Computed values

Compound; Symmetry; System; Method; Result; lab value
alpha-Ge3N4; -; (0001) surface; r2SCAN+rVV10; surface energy γ 2.3 J m⁻²; -
TiW31; Fm-3m; -; DFT-r2SCAN; cell volume per atom 16 A^3/atom; -
Ni5O8; R-3m; -; r2SCAN+U; ΔH_f -0.9 eV atom⁻¹; -
TiZr3Ba4O12; No. 123; -; DFT-HSE06; ΔH_f -3.4 eV atom⁻¹; -
Ga5Cu12Dy2; No. 166; (10-11) surface; DFT-r2SCAN; surface energy γ 1.3 J m⁻²; -
rock-salt ZnO; Fm-3m; -; r2SCAN+rVV10; ΔH_f -1.6 eV atom⁻¹; ZnO (P63mc): formation enthalpy -348 kJ/mol (298 K)
CoNi4Li3O8; No. 12; -; DFT-r2SCAN; ΔH_f -1.5 eV atom⁻¹; -
double perovskite Ca3TeO6; -; -; DFT-r2SCAN; cell volume per atom 13 A^3/atom; -
RhRu14Mn; No. 123; -; DFT-r2SCAN; "density 12.06 g cm⁻³; E_coh 5.95 eV atom⁻¹"; -
Y15CoSe16S16; P1; -; DFT-r2SCAN; "modulus of elasticity in shear 23 GPa; modulus of elasticity in tension 59 GPa"; -
Sc2CoGe2; C2/m; -; DFT-r2SCAN; ΔH_f -0.8 eV atom⁻¹; -
NiPbIO6; No. 149; -; DFT-HSE06; ΔH_f -0.7 eV atom⁻¹; -